Computed values

## orthorhombic TaVP in Pnma
DFT-r2SCAN results
imaginary part of the interband dielectric function at 3 eV: 18
imaginary part of the interband dielectric function at 5 eV: 9.9